Task: estimate the transition-state theory on r2SCAN+rVV10 result for the reaction C11H19O2* + H2O → Hthd + OH* at a full inhibitor layer of 2,2,6,6-tetramethyl-3,5-heptanedione (enol) (bound by Hthd + OH* → C11H19O2* + H2O; 1.4 per nm²) on amorphous SiO$_{2}$ surface with an OH density of 4.1 nm⁻² (1.45 nm² surface unit cell, gas-phase pressure of 10 Pa) (remark: this method missed its lab check on layers' densities and losses; one patch of a glass that a learned potential made; the reference surface relaxed to a lower form; the slab has a lower form).
Answer: Arrhenius activation energy E$_{a}$ with the adsorbed state as initial state, T = 250 °C 1.13 eV, log10 of the pre-exponential factor for the reaction from the adsorbed state in s⁻¹ at 250 °C 11.2, log k (base 10, k in s⁻¹) for the surface reaction from the adsorbed state at 250 °C 0.3, log10 of the reverse rate constant in s⁻¹ at 250 °C 1.7, activation energy from the local Arrhenius slope for gaseous product desorption at 250 °C 0.59 eV and log₁₀ of the Arrhenius prefactor for desorption of the gaseous reaction product, in s⁻¹, at 250 °C 18.2